Calculated properties

wurtzite ZnO with 25% Li and 25% B on the cation sublattice, cell and ions relaxed to zero stress, single Zn24Li12B12O48 SQS cell; r2SCAN+rVV10 (remark: not checked against measurements); kt²: 8.3 %
the gas-phase ion-pair formation e⁻ + SiH2Br → SiHBr⁺ + H⁻ + e⁻; PBE0-D3(BJ)//ωB97X-D3(BJ) (remark: not checked against measurements); thermochemical threshold at 0 K: 10.85 eV
interstitial N in a stack of monoclinic HfO2(001) between TiN(111) electrodes, 1.4 Å from the electrode's outer plane at interface 1, 6.3×10¹³ per cm²; LAK (remark: one site in one model; only its sign was checked against measurements); Δφbn (positive if EWF rises): -0.04 eV
bare monoclinic ZrO2(-111), surface Zr atom (bonded to H and 6 O; 0.8 Å below the adsorbate-free surface's top heavy atom) beside reacted SiH4 (split into SiH3 (on O) and H (on Zr)), coverage 0.75 per nm²; PBEsol ΔSCF on r2SCAN+rVV10 geometries (remark: its lab check passed, but had no case like this; its calibration, in a metal, may not carry over; other products may be lower; less sure for a transition metal in a compound); binding energy Eb of the zirconium 3d5/2 level with respect to the vacuum level of the surface without adsorbates (calibrated to one measured line): 185.92 eV
Si-substituted ZrO2 with the tetragonal P42/nmc structure and an Si cation fraction of 12.5%, cell and ions relaxed to zero stress, single Zr28Si4O64 SQS cell; r2SCAN+rVV10 (remark: this method missed its lab check; the tetragonal cell is distorted, and is tetragonal only on average); ⟨ε^S⟩, static relative permittivity: 28.0; lowest principal clamped static permittivity ε^S: 18.6; intermediate principal static dielectric constant at constant strain: 31.6; largest principal static dielectric constant at fixed strain: 33.9
Al(N(CH3)2)I2* → AlI2* + N(CH3)2* on the Al-terminated Al3Ti(110) surface; harmonic transition-state theory on RPBE//rev-vdW-DF2; log10 k_fwd (s⁻¹) at 200 °C: 5.8; log10 k_fwd (s⁻¹) at 300 °C: 7.2; log10 k_fwd (s⁻¹) at 400 °C: 8.1; log10 of the reverse reaction rate per site in s⁻¹ at unit coverages and 300 °C: 6.9; base-10 logarithm of the reactive sticking coefficient at 300 °C: -0.4
amorphous In-Ga-Zn-O (In:Ga:Zn = 3:1:2), O atom (bonded to 3 In and 1 Zn at 1.96 to 2.47 Å), defect-free quenched configuration #7; LAK on r2SCAN geometries (remark: such values missed their lab check; a learned potential made the glass); ¹⁷O quadrupolar coupling constant C_Q: 3.23 MHz
gas-phase dissociative ionization e⁻ + GaMe2(OMe) → GaMe2 + OCH3⁺ (rearranged) + 2 e⁻; ωB97M-V//ωB97X-D3(BJ) (remark: not checked against measurements); thermochemical threshold at 0 K: 11.19 eV
cubic BN, Y at the B position (Y(B)); DD-RSH-CAM; most positive stable charge state: 1 e; lowest stable charge state q: 0.00 e
gaseous SeO2Cl, name: chlorodioxoselenium; ωB97M-V//ωB97X-D3(BJ) (remark: not checked against measurements); adiabatic ionization energy (rearranged cation): 9.57 eV; vertical electron affinity (VEA): 3.97 eV; E(neutral) − E(anion) at the anion's equilibrium geometry: 4.87 eV
cubic Sc2O3 (#206), Cu in an interstitial position (Cu(i)), lowest-energy state along the hop path; DFT (PBEsol) (remark: a rival form or path lies close; not checked against measurements); charge-state +1 relaxation volume, Fermi level pinned to the valence band edge: 7.4 Å³; defect relaxation volume in charge state +1 at EF = E_CBM: 8.4 Å³
bcc Mo(211) roughened by a two-layer-high mound of about one monolayer of its own atoms, A = 146 Å² per surface cell; DFT (r2SCAN) (remark: not checked against measurements); k∥-conserving fraction of electron reflection: 0.26; probability of electron reflection into another band: 0.45